Calculated properties

Task: estimate the DFT (r2SCAN) result for La2ZrIr3Ge4 (P-4m2).
Answer: interband ε2 at 0.5 eV 56, interband ε2 at 0.75 eV 31, interband ε2 at 1 eV 23, interband ε2 at 1.25 eV 18, interband ε2 at 1.5 eV 20 and interband ε2 at 2 eV 13

Task: estimate the DFT (r2SCAN) result for YRhSn3 (No. 107).
Answer: interband ε2 at 3 eV 16 and interband ε2 at 5 eV 8.4

Q: What does DFT (r2SCAN) give for VFe4Pt (No. 216)?
A: The interband ε2 at 3 eV is 18 and the interband ε2 at 5 eV is 8.1.

Task: estimate the DFT (r2SCAN) result for Ag15InAl4 (P4/mmm).
Answer: interband ε2 at 3 eV 6.5 and interband ε2 at 5 eV 4.3

Q: What does DFT (r2SCAN) give for Ti2Co4GaGe (No. 166)?
A: The interband ε2 at 3 eV is 32 and the interband ε2 at 5 eV is 9.7.

Q: What does DFT (r2SCAN) give for Ir2B3 (No. 12)?
A: The interband ε2 at 0.5 eV is 39, the interband ε2 at 0.75 eV is 22, the interband ε2 at 1 eV is 17, the interband ε2 at 1.25 eV is 16, the interband ε2 at 1.5 eV is 18 and the interband ε2 at 2 eV is 16.

Q: What does DFT (r2SCAN) give for CaOs4Si2 (No. 65)?
A: The interband ε2 at 0.5 eV is 1.7, the interband ε2 at 0.75 eV is 4.3, the interband ε2 at 1 eV is 13, the interband ε2 at 1.25 eV is 18, the interband ε2 at 1.5 eV is 17 and the interband ε2 at 2 eV is 23.

Task: estimate the DFT (r2SCAN) result for SrCaPdGa (No. 38).
Answer: interband ε2 at 0.5 eV 46, interband ε2 at 0.75 eV 33, interband ε2 at 1 eV 23, interband ε2 at 1.25 eV 19, interband ε2 at 1.5 eV 16 and interband ε2 at 2 eV 9.3